DFT results

With r²SCAN, we obtain for V2OF5 (P1) (remark: without scattering by spins) a lattice thermal conductivity along a at 300 K by the Boltzmann equation in r2SCAN of 5.42 W/(m K), a lattice thermal conductivity along b at 300 K by the Boltzmann equation in r2SCAN of 5.75 W/(m K), a lattice thermal conductivity along c at 300 K by the Boltzmann equation in r2SCAN of 7.10 W/(m K), a mean lattice thermal conductivity with one isotope of each element at 300 K by the Boltzmann equation in r2SCAN of 6.37 W/(m K) and a lattice thermal conductivity in its best direction at 300 K by the Boltzmann equation in r2SCAN of 7.93 W/(m K). With HSE06, we obtain for BiClF2 (Cmcm) a calculated band gap of 4.54 eV.